Simulation summary

Crystal & Symmetry & Case & Theory & Result \\
\hline
orthorhombic V-Mo compound VMo₂ & Cmcm & (010) slab, 19.5 Å film & PBEsol & surface formation energy 3.18 J/m^2 \\
Chevrel-type Mo₆CdS₈ & - & Se substitutional on S (next to 1 Cd and 3 Mo), 1 in 16 & GFN1-xTB (tight binding) & electronic DOS in a window of about ±0.4 eV centered on the Fermi energy 0.801 states/eV per atom \\